Calculated properties

MnFeF$_6$ [P2$_1$/c, #14]
functional: r2SCAN+U
bulk modulus B: 25 GPa

CaNiMoO$_6$ [P$\bar{1}$, #2]
functional: r2SCAN+U
mass density: 4.50 g cm⁻³
total density of states (TDOS) at E$_F$: 0.067 per eV per atom

SrGe$_2$Si$_2$O$_7$ [R$\bar{3}$, #148]
functional: r²SCAN
formation enthalpy: -2.6 eV/atom

TaVGe$_2$ [Cmcm, #63]
functional: r²SCAN
largest site-resolved magnetic moment: 1.46 μB
volume magnetization μ$_{0M}$: 0.00 T
unsigned degree of spin polarisation at E$_F$: 0.00 %
energy of the lowest non-ferromagnetic order relative to the ferromagnetic state: -42 meV per magnetic atom

LiCu$_4$Mg$_{27}$O$_{32}$ [Pm$\bar{3}$m, #221]
functional: r2SCAN+U+rVV10
net magnetic moment μ: 0.1 μB/atom

Ga$_2$TaTe$_5$ [P$\bar{1}$, #2]
functional: r2SCAN+rVV10
remark: the magnetic order is undecided
net magnetic moment μ: 0.0 μB/atom

HfO(NO$_3$)$_2$ [P$\bar{1}$, #2]
functional: r2SCAN+rVV10
net magnetic moment μ: 0.0 μB/atom

MgCN$_2$ [Pnma, #62]
functional: r2SCAN+rVV10
modulus of rigidity: 56 GPa
E: 140 GPa

K$_5$Ti$_2$F$_{13}$ [Cm, #8]
functional: r²SCAN
formation enthalpy: -3.4 eV/atom

Zr3Ti2Mn3 [R3m]
functional: r²SCAN
mass density: 6.09 g cm⁻³
energy above the lowest-energy combination of other phases: 46 meV per atom
cohesive energy E$_c$: 4.57 eV/atom
total density of states (TDOS) at E$_F$: 0.93 per eV per atom

Rh2MnSi [Fm-3m], (110) surface
functional: r2SCAN+rVV10
surface energy per unit area: 2.0 J/m^2

TiW$_2$Ni [Pmmm, #47]
functional: r²SCAN
mean atomic volume: 15 A^3/atom

MnHfN$_2$ [Pna2$_1$, #33]
functional: r²SCAN
mean atomic volume: 14 A^3/atom

NO$_2$ [C222$_1$, #20]
functional: rev-vdW-DF2
mass density: 1.91 g cm⁻³
measured: NO2 (solid, Im-3): density 1.979 g/cm³ (78 K)

YbMnSiO$_5$ [P$\bar{1}$, #2]
functional: r²SCAN
mass density: 6.35 g cm⁻³
energy above the lowest-energy combination of other phases: 9 meV per atom
cohesive energy E$_c$: 5.93 eV/atom

HfNbMnFe3 [R3m]
functional: r²SCAN
largest site-resolved magnetic moment: 2.70 μB
volume magnetization μ$_{0M}$: 1.03 T
unsigned degree of spin polarisation at E$_F$: 15 %
energy of the lowest non-ferromagnetic order relative to the ferromagnetic state: 57 meV per magnetic atom

SiTeSe [P2$_1$/c, #14]
functional: r2SCAN+rVV10
mass density: 4.35 g cm⁻³
energy above the lowest-energy combination of other phases: 4 meV per atom
cohesive energy E$_c$: 3.63 eV/atom

IrO(OH) [Pnma, #62]
functional: r2SCAN+rVV10
mean atomic volume: 9 A^3/atom

CmTeI [Pmmn]
functional: r2SCAN+rVV10
bulk modulus B: 21 GPa

YBiIrSe$_5$ [P2$_1$/m, #11]
functional: r2SCAN+rVV10
mean atomic volume: 25 A^3/atom

Mn$_3$SiO$_8$ [P2/m, #10]
functional: r2SCAN+U
largest site-resolved magnetic moment: 2.52 μB
volume magnetization μ$_{0M}$: 0.00 T
energy of the lowest non-ferromagnetic order relative to the ferromagnetic state: -23 meV per magnetic atom

Ba2Ag(PO4)2 [P21/c]
functional: r²SCAN
net magnetic moment μ: 0.0 μB/atom

Mg$_6$MnV$_2$O$_9$ [C2/m, #12]
functional: r2SCAN+U
largest site-resolved magnetic moment: 4.18 μB
volume magnetization μ$_{0M}$: 0.00 T
energy of the lowest non-ferromagnetic order relative to the ferromagnetic state: -172 meV per magnetic atom

TiV$_2$C [P4/nmm, #129]
functional: r²SCAN
mean atomic volume: 12 A^3/atom

Cs3Cd2VS6 [C2/c], (101) surface
functional: r2SCAN+rVV10
surface energy per unit area: 0.3 J/m^2

Cu$_3$FeSc$_2$Rh$_2$O$_9$ [P$\bar{6}$m2, #187]
functional: r2SCAN+U
remark: the magnetic order is undecided
largest site-resolved magnetic moment: 3.73 μB
volume magnetization μ$_{0M}$: 0.00 T

Mo3Al4B2 [P2/c]
functional: r²SCAN
mass density: 6.04 g cm⁻³
energy above the lowest-energy combination of other phases: 63 meV per atom
cohesive energy E$_c$: 5.23 eV/atom
total density of states (TDOS) at E$_F$: 0.25 per eV per atom

MnFeC [P6$_3$mc, #186], (10$\bar{1}$0) slab, ISPIN = 1
functional: GGA-PBEsol
WF: 4.9 eV

Sc$_3$Sn$_4$B [C2, #5]
functional: r²SCAN
remark: the magnetic order is undecided
largest site-resolved magnetic moment: 0.06 μB
volume magnetization μ$_{0M}$: 0.00 T
unsigned degree of spin polarisation at E$_F$: 4 %
energy of the lowest non-ferromagnetic order relative to the ferromagnetic state: 1 meV per magnetic atom

La2ScN3 [P3]
functional: r²SCAN
mass density: 6.13 g cm⁻³
energy above the lowest-energy combination of other phases: 87 meV per atom
cohesive energy E$_c$: 6.04 eV/atom

LaMn$_3$Cr$_4$O$_{12}$ [Im$\bar{3}$, #204]
functional: HSE
calculated E$_g$^dir: 3.37 eV

InGa2AlO6 [P21/c]
functional: r²SCAN
formation enthalpy: -2.3 eV/atom